| Crystal | Symmetry | Case | Functional | Remark | Result |
|---|---|---|---|---|---|
| ordered ZnSe$_{0.25}$S$_{0.75}$ | P-43m, no. 215 | $\mathrm{Rh_{Zn}}$ defect, alloy with an ordered atomic arrangement | hybrid DFT (HSE06) | - | E$_{ZPL}$ (hole capture, initial charge -1) 2.14 eV; E$_{rel}$ (h⁺ capture at q = -1) 0.43 eV; average phonon energy for hole capture in charge state -1 23 meV; lower-bound estimate of the Huang–Rhys parameter S for hole trapping in charge state -1 19.1; classical nonradiative hole-trapping barrier (defect charge -1 before capture) 1.70 eV; emission peak energy for radiative hole capture in charge state -1 1.71 eV |
| ordered Mg$_{0.75}$Cd$_{0.25}$Te | P-43m, no. 215 | $\mathrm{Bi_{Mg}}$ defect, alloy with an ordered atomic arrangement | r2SCAN+rVV10 with HSE06 band edges | - | E$_{ZPL}$ (hole capture, initial charge 0) 1.88 eV; E$_{rel}$ (h⁺ capture at q = 0) 0.82 eV; average phonon energy for hole capture in charge state 0 11 meV; lower-bound estimate of the Huang–Rhys parameter S for hole trapping in charge state 0 74.4; classical nonradiative hole-trapping barrier (defect charge 0 before capture) 0.34 eV; PL FWHM (300 K, hole capture, initial charge 0) 0.49 eV |
| galena (PbS) | - | $\mathrm{As_{i}}$ defect | r2SCAN+rVV10 with HSE06 band edges | a lower state may be missing; this method missed its lab check on levels | ZPL (e⁻ capture at q = 0) 0.49 eV; relaxation energy for electron capture in charge state 0 0.28 eV; mean energy of the phonons coupled to electron capture by a center of charge 0 18 meV; classical NMP barrier (e⁻ capture, initial charge state 0) 0.04 eV |
| rutile MgF2 | P42/mnm | Pb on Mg's site | r2SCAN with HSE06 band edges | - | ZPL (e⁻ capture at q = +1) 6.56 eV; relaxation energy for electron capture in charge state +1 1.75 eV; mean energy of the phonons coupled to electron capture by a center of charge +1 65 meV; lower limit of the Huang-Rhys parameter for electron capture at q = +1 26.7; classical NMP barrier (e⁻ capture, initial charge state +1) 3.31 eV; spectral width of the emission at T = 300 K (e⁻ capture, initial q = +1) 0.86 eV |
| YAG (Y$_{3}$Al$_{5}$O$_{12}$) | - | $\mathrm{Re_{Y}}$ defect | hybrid DFT (HSE06) | - | ZPL (e⁻ capture at q = +2) 3.72 eV; relaxation energy for electron capture in charge state +2 0.88 eV; mean energy of the phonons coupled to electron capture by a center of charge +2 81 meV; lower limit of the Huang-Rhys parameter for electron capture at q = +2 10.9; classical NMP barrier (e⁻ capture, initial charge state +2) 2.28 eV; emission maximum assuming radiative electron capture by a center of charge +2 2.84 eV |
| ordered In$_{0.25}$Al$_{0.75}$As | P-43m, no. 215 | $\mathrm{N_{i}}$ defect, alloy with an ordered atomic arrangement | hybrid DFT (HSE06) | a lower state may be missing; this method missed its lab check on levels | ZPL (e⁻ capture at q = 0) 1.16 eV; relaxation energy for electron capture in charge state 0 0.49 eV; mean energy of the phonons coupled to electron capture by a center of charge 0 38 meV; lower limit of the Huang-Rhys parameter for electron capture at q = 0 13.1; classical NMP barrier (e⁻ capture, initial charge state 0) 0.22 eV; emission maximum assuming radiative electron capture by a center of charge 0 0.66 eV |
| rhombohedral LaAlO$_{3}$ | - | $\mathrm{Mo_{Al}}$ defect | r2SCAN with HSE06 band edges | - | E$_{ZPL}$ (hole capture, initial charge +1) 2.85 eV; E$_{rel}$ (h⁺ capture at q = +1) 0.94 eV; average phonon energy for hole capture in charge state +1 82 meV; lower-bound estimate of the Huang–Rhys parameter S for hole trapping in charge state +1 11.5; classical nonradiative hole-trapping barrier (defect charge +1 before capture) 0.96 eV; PL FWHM (300 K, hole capture, initial charge +1) 0.68 eV |
| CdI2-type HfS$_{2}$ | - | $\mathrm{Co_{Hf}}$ defect | DD-RSH-CAM | a charge may not be stable; this method missed its lab check on levels | ZPL (e⁻ capture at q = -1) 1.59 eV; relaxation energy for electron capture in charge state -1 0.36 eV; mean energy of the phonons coupled to electron capture by a center of charge -1 27 meV; lower limit of the Huang-Rhys parameter for electron capture at q = -1 13.1; classical NMP barrier (e⁻ capture, initial charge state -1) 1.07 eV; emission maximum assuming radiative electron capture by a center of charge -1 1.24 eV |
| ordered Mg$_{0.5}$Zn$_{0.5}$Se | P-4m2, no. 115 | $\mathrm{N_{i}}$ defect, alloy with an ordered atomic arrangement | hybrid DFT (HSE06) | a lower state may be missing; this method missed its lab check on levels | E$_{ZPL}$ (hole capture, initial charge -1) 1.53 eV; E$_{rel}$ (h⁺ capture at q = -1) 0.69 eV; emission peak energy for radiative hole capture in charge state -1 0.85 eV; PL FWHM (300 K, hole capture, initial charge -1) 0.49 eV |
| sphalerite-type CdTe | - | $\mathrm{Nb_{Cd}}$ defect | r2SCAN+rVV10 with HSE06 band edges | a charge may not be stable | ZPL (e⁻ capture at q = +2) 1.41 eV; relaxation energy for electron capture in charge state +2 0.18 eV; mean energy of the phonons coupled to electron capture by a center of charge +2 16 meV; lower limit of the Huang-Rhys parameter for electron capture at q = +2 11.3; classical NMP barrier (e⁻ capture, initial charge state +2) 2.06 eV; spectral width of the emission at T = 300 K (e⁻ capture, initial q = +2) 0.23 eV |
| HfZrO4 | P21 | Ba on Hf's site, an ordered alloy | r2SCAN with HSE06 band edges + a polaron self-interaction correction | a charge may not be stable | ZPL (e⁻ capture at q = -1) 4.14 eV; relaxation energy for electron capture in charge state -1 1.27 eV; mean energy of the phonons coupled to electron capture by a center of charge -1 68 meV; lower limit of the Huang-Rhys parameter for electron capture at q = -1 18.6; classical NMP barrier (e⁻ capture, initial charge state -1) 1.64 eV; spectral width of the emission at T = 300 K (e⁻ capture, initial q = -1) 0.74 eV |
| zinc-blende ZnS | F-43m, no. 216 | $\mathrm{Sr_{Zn}}$ defect | DD-RSH-CAM | not converged with the cell's size | ZPL (e⁻ capture at q = +1) 3.48 eV; relaxation energy for electron capture in charge state +1 0.75 eV; mean energy of the phonons coupled to electron capture by a center of charge +1 25 meV; classical NMP barrier (e⁻ capture, initial charge state +1) 2.49 eV; emission maximum assuming radiative electron capture by a center of charge +1 2.73 eV; spectral width of the emission at T = 300 K (e⁻ capture, initial q = +1) 0.48 eV |
| ordered Mg$_{0.125}$Zn$_{0.875}$Se | F-43m, no. 216 | $\mathrm{Bi_{Mg}}$ defect, alloy with an ordered atomic arrangement | DD-RSH-CAM | - | E$_{ZPL}$ (hole capture, initial charge 0) 2.50 eV; E$_{rel}$ (h⁺ capture at q = 0) 0.61 eV; average phonon energy for hole capture in charge state 0 15 meV; lower-bound estimate of the Huang–Rhys parameter S for hole trapping in charge state 0 40.8; classical nonradiative hole-trapping barrier (defect charge 0 before capture) 1.45 eV; emission peak energy for radiative hole capture in charge state 0 1.88 eV |
| 2H-MoTe$_{2}$ | - | $\mathrm{Be_{Mo}}$ defect | hybrid DFT (HSE06) | not converged with the cell's size | ZPL (e⁻ capture at q = 0) 0.72 eV; relaxation energy for electron capture in charge state 0 0.04 eV; emission maximum assuming radiative electron capture by a center of charge 0 0.68 eV; spectral width of the emission at T = 300 K (e⁻ capture, initial q = 0) 0.10 eV |
| rhombohedral LiNbO$_{3}$ | R3c, no. 161 | $\mathrm{Ag_{Li}}$ defect | DD-RSH-CAM | a less sure level; a charge may not be stable | ZPL (e⁻ capture at q = +1) 3.90 eV; relaxation energy for electron capture in charge state +1 1.43 eV; mean energy of the phonons coupled to electron capture by a center of charge +1 60 meV; lower limit of the Huang-Rhys parameter for electron capture at q = +1 23.9; classical NMP barrier (e⁻ capture, initial charge state +1) 1.06 eV; emission maximum assuming radiative electron capture by a center of charge +1 2.47 eV |
| cristobalite-like GeSe$_{2}$ | I-42d, no. 122 | $\mathrm{Te_{Se}}$ defect | r2SCAN+rVV10 with HSE06 band edges | may be too deep | E$_{ZPL}$ (hole capture, initial charge -2) 1.82 eV; E$_{rel}$ (h⁺ capture at q = -2) 0.57 eV; average phonon energy for hole capture in charge state -2 14 meV; lower-bound estimate of the Huang–Rhys parameter S for hole trapping in charge state -2 39.5; classical nonradiative hole-trapping barrier (defect charge -2 before capture) 0.69 eV; PL FWHM (300 K, hole capture, initial charge -2) 0.41 eV |
| monoclinic As$_{2}$Se$_{3}$ | P2$_{1}$/c, no. 14 | $\mathrm{Pt_{As}}$ defect, site 4e (3 × Se, mean bond length 2.42 Å) | r2SCAN+rVV10 with HSE06 band edges | - | E$_{ZPL}$ (hole capture, initial charge -1) 1.24 eV; E$_{rel}$ (h⁺ capture at q = -1) 0.47 eV; average phonon energy for hole capture in charge state -1 10 meV; lower-bound estimate of the Huang–Rhys parameter S for hole trapping in charge state -1 46.0; classical nonradiative hole-trapping barrier (defect charge -1 before capture) 0.31 eV; PL FWHM (300 K, hole capture, initial charge -1) 0.37 eV |
| rock-salt PbSe | Fm-3m, no. 225 | $\mathrm{Ru_{Pb}}$ defect | r2SCAN+rVV10 with HSE06 band edges | this method missed its lab check on levels | E$_{ZPL}$ (hole capture, initial charge 0) 0.50 eV; E$_{rel}$ (h⁺ capture at q = 0) 0.15 eV; PL FWHM (300 K, hole capture, initial charge 0) 0.21 eV |
| ordered Ga$_{0.875}$Al$_{0.125}$As | F-43m, no. 216 | $\mathrm{Zr_{Al}}$ defect, alloy with an ordered atomic arrangement | DD-RSH-CAM | this method missed its lab check on levels | E$_{ZPL}$ (hole capture, initial charge 0) 1.15 eV; E$_{rel}$ (h⁺ capture at q = 0) 0.09 eV; emission peak energy for radiative hole capture in charge state 0 1.07 eV; PL FWHM (300 K, hole capture, initial charge 0) 0.16 eV |
| ordered In$_{0.25}$Al$_{0.75}$P | P-43m, no. 215 | $\mathrm{Ce_{Al}}$ defect, alloy with an ordered atomic arrangement | r2SCAN with HSE06 band edges | not checked against measurements | ZPL (e⁻ capture at q = +1) 1.83 eV; relaxation energy for electron capture in charge state +1 0.25 eV; mean energy of the phonons coupled to electron capture by a center of charge +1 28 meV; classical NMP barrier (e⁻ capture, initial charge state +1) 2.51 eV; spectral width of the emission at T = 300 K (e⁻ capture, initial q = +1) 0.28 eV |
| ferroelectric LiTaO$_{3}$ | - | $\mathrm{Ag_{Li}}$ defect | hybrid DFT (HSE06) | a charge may not be stable | ZPL (e⁻ capture at q = +1) 3.76 eV; relaxation energy for electron capture in charge state +1 1.47 eV; mean energy of the phonons coupled to electron capture by a center of charge +1 57 meV; lower limit of the Huang-Rhys parameter for electron capture at q = +1 25.7; classical NMP barrier (e⁻ capture, initial charge state +1) 0.90 eV; emission maximum assuming radiative electron capture by a center of charge +1 2.30 eV |
| Si$_{2}$CN$_{4}$ | Aea2, no. 41 | $\mathrm{Ta_{C}}$ defect | r2SCAN with HSE06 band edges | a charge may not be stable; this method missed its lab check on levels | E$_{ZPL}$ (hole capture, initial charge 0) 3.16 eV; E$_{rel}$ (h⁺ capture at q = 0) 1.73 eV; average phonon energy for hole capture in charge state 0 80 meV; lower-bound estimate of the Huang–Rhys parameter S for hole trapping in charge state 0 21.7; classical nonradiative hole-trapping barrier (defect charge 0 before capture) 0.30 eV; PL FWHM (300 K, hole capture, initial charge 0) 0.91 eV |
| ordered GeSe$_{0.25}$S$_{0.75}$ | P-1, no. 2 | $\mathrm{As_{Se}}$ defect, alloy with an ordered atomic arrangement | hybrid DFT (HSE06) | not checked against measurements | ZPL (e⁻ capture at q = 0) 1.33 eV; relaxation energy for electron capture in charge state 0 0.26 eV; mean energy of the phonons coupled to electron capture by a center of charge 0 20 meV; lower limit of the Huang-Rhys parameter for electron capture at q = 0 12.9; classical NMP barrier (e⁻ capture, initial charge state 0) 1.10 eV; emission maximum assuming radiative electron capture by a center of charge 0 1.07 eV |
| tetragonal PbTiO$_{3}$ | #99 | cerium atom occupying a lead lattice site | r2SCAN with HSE06 band edges | not checked against measurements | ZPL (e⁻ capture at q = +2) 1.79 eV; relaxation energy for electron capture in charge state +2 0.60 eV; classical NMP barrier (e⁻ capture, initial charge state +2) 0.58 eV |